Calculated properties

r²SCAN gives Mn2Fe3 [C2/c] an average net Bader charge per Mn atom of 0.21 e and an average net Bader charge per Fe atom of -0.14 e.